Calculated properties

MACE-MPA-0 (machine-learned potential) gives Sn substituting for In (site 2 of 3) in In3Al2N5 (R3m) (1 in 12) an energy of substitution of -0.36 eV.
GGA-PBEsol gives a tantalum atom occupying a zirconium lattice site (Ta_{Zr}) in Al1 C1 W1 Zr1 (P-6m2, no. 187) (1 of 8 replaced) an energy of substitution of 0.25 eV.
SevenNet-0 (machine-learned potential) gives an arsenic atom occupying a sulfur lattice site (As_{S}) (next to 2 Cd and 2 Zn) in Cd1 S3 Zn2 (I-4m2, no. 119) (1 of 15 replaced) an energy of substitution of 1.76 eV.
r²SCAN predicts that an aluminum atom occupying a tin lattice site (Al_{Sn}) (site 2 of 2) in ordered Sn0.2Si0.3Ge0.5 (Cm, no. 8) (1 of 6 replaced) (remark: doubtful: it includes the strain energy of another functional's geometry) has an energy of substitution of -0.25 eV.
LDA predicts that a niobium atom occupying a tungsten lattice site (Nb_{W}) in ordered Mo0.5W0.5S2 (P-6m2, no. 187) (+1.6% (0001) epitaxial strain, dopant fraction 1/4) (remark: doubtful: it includes the strain energy of another functional's geometry) has an energy of substitution of -1.09 eV.
GGA-PBEsol gives a platinum atom occupying a gold lattice site (Pt_{Au}) in aurostibite (AuSb2) (1 of 8 replaced) (remark: doubtful: it includes the strain energy of another functional's geometry) an energy of substitution of -1.10 eV.
GGA-PBE predicts that a chlorine atom occupying a tellurium lattice site (Cl_{Te}) in wurtzite CdTe (1 of 18 replaced) (remark: doubtful) has an energy of substitution of 0.19 eV.
PET-OMAD-S (machine-learned potential) predicts that a titanium atom occupying a niobium lattice site (Ti_{Nb}) in C3 Nb1 Ta1 V1 (P3m1, no. 156) (1 of 4 replaced) has an energy of substitution of -0.95 eV.
PET-OMat-S (machine-learned potential) predicts that an indium atom occupying a germanium lattice site (In_{Ge}) (site 2 of 2) in Ca1 Ge2 (P63mc, no. 186) (1 of 16 replaced) has an energy of substitution of 0.51 eV.
MACE-MPA-0 (machine-learned potential) gives an aluminum atom occupying a silicon lattice site (Al_{Si}) (6-fold site) in Ge2 N4 Si1 (R3m, no. 160) (1 of 4 replaced) an energy of substitution of -0.66 eV.
GGA-PBE gives a bismuth atom occupying a molybdenum lattice site (Bi_{Mo}) in Mo1 N4 Nb2 Ti1 (P-6m2, no. 187) (1 of 4 replaced) an energy of substitution of 6.34 eV.
GGA-PBEsol predicts that an aluminum atom occupying a lead lattice site (Al_{Pb}) in C2 Pb1 Si1 (P-4m2, no. 115) (1 of 8 replaced) has an energy of substitution of -2.41 eV.
PET-MAD-S 1.6+D3(BJ) (machine-learned potential) predicts that a magnesium atom occupying an arsenic lattice site (Mg_{As}) (next to 6 Te) in As2 Te3 (C2/m, no. 12) (1 of 12 replaced) has an energy of substitution of -1.94 eV.
GGA-PBEsol predicts that S substituting for Cl in Cs2ReCl6 (Fm-3m) (1 in 24) has an energy of substitution of 1.54 eV.
GGA-PBE gives B substituting for Si (next to 4 Ge) in SiGe (Amm2) (under -1.2% of biaxial strain in the (100) plane ({110} on the underlying cubic axes), 1 in 16) an energy of substitution of 0.79 eV.
r2SCAN+D3(BJ) gives a bismuth atom occupying a tin lattice site (Bi_{Sn}) in alpha-SnO (P4/nmm, no. 129) (1 of 16 replaced) an energy of substitution of 1.50 eV.
SevenNet-0 (machine-learned potential) predicts that a manganese atom occupying a titanium lattice site (Mn_{Ti}) in C2 Ti1 V1 (P4/mmm, no. 123) (1 of 8 replaced) has an energy of substitution of 1.96 eV.
r2SCAN+D3(BJ)-ATM gives W substituting for Nb in MgTaNbO6 (P-421m) (1 in 4) (remark: doubtful: it includes the strain energy of another functional's geometry) an energy of substitution of 2.80 eV.
r²SCAN predicts that an indium atom occupying a silicon lattice site (In_{Si}) (site 4 of 8) in Ge1 Si2 (P1, no. 1) (1 of 16 replaced) has an energy of substitution of 1.11 eV.
r²SCAN gives a zinc atom occupying an aluminum lattice site (Zn_{Al}) (site 1 of 3) in ordered In0.25Al0.75N (P3m1, no. 156) (1 of 12 replaced) an energy of substitution of 4.46 eV.
RPBE predicts that a nitrogen atom occupying a silicon lattice site (N_{Si}) (next to 1 C) in C1 Si7 (P-43m, no. 215) (1 of 28 replaced) (remark: doubtful: it includes the strain energy of another functional's geometry) has an energy of substitution of -0.85 eV.
revTPSS predicts that a tin atom occupying an arsenic lattice site (Sn_{As}) in ordered Ru2As0.5P0.5 (P4mm, no. 99) (1 of 4 replaced) (remark: doubtful: it includes the strain energy of another functional's geometry) has an energy of substitution of 0.87 eV.
RPBE gives a copper atom occupying a cadmium lattice site (Cu_{Cd}) in As1 Cd1 Mg2 P1 (P3m1, no. 156) (1 of 6 replaced) (remark: doubtful: it includes the strain energy of another functional's geometry) an energy of substitution of 0.24 eV.
GGA-PBEsol gives a sulfur atom occupying a nitrogen lattice site (S_{N}) (site 4 of 4) in Ge1 Mg2 N4 Si1 (P21, no. 4) (1 of 16 replaced) an energy of substitution of 3.18 eV.
r²SCAN predicts that N substituting for C (site 3 of 10) in TiSiC2 (Cm) (1 in 20) has an energy of substitution of -2.44 eV.
r²SCAN predicts that Si substituting for P (4-fold site) in gamma-P3N5 (Imm2) (1 in 12) (remark: doubtful) has an energy of substitution of 0.62 eV.
GGA-PBE predicts that a sulfur atom occupying a phosphorus lattice site (S_{P}) in As1 Na2 P1 Re2 (P4mm, no. 99) (+3% (001) epitaxial strain, dopant fraction 1/4) has an energy of substitution of 0.36 eV.
PET-OMAD-S (machine-learned potential) gives substitutional zinc (Zn_{Ir}) in Ir (1 of 27 replaced) an energy of substitution of 0.17 eV.
rSCAN gives a bismuth atom occupying a tin lattice site (Bi_{Sn}) in O4 Se1 Sn1 (Pnma, no. 62) (1 of 4 replaced) (remark: doubtful: it includes the strain energy of another functional's geometry) an energy of substitution of 0.85 eV.
MACE-MPA-0+D3(BJ) (machine-learned potential) predicts that a bismuth atom occupying a selenium lattice site (Bi_{Se}) in Mo2 S7 Se1 W2 (P3m1, no. 156) (1 of 4 replaced) has an energy of substitution of 1.61 eV.
GGA-PBEsol predicts that an antimony atom occupying a silicon lattice site (Sb_{Si}) in β-MoSi2 (P6222, no. 180) (1 of 18 replaced) has an energy of substitution of 3.04 eV.
GGA-PBE gives a selenium atom occupying an antimony lattice site (Se_{Sb}) (next to 1 Ga and 3 In) in As1 Ga2 In1 Sb2 (P3m1, no. 156) (1 of 8 replaced) an energy of substitution of -0.74 eV.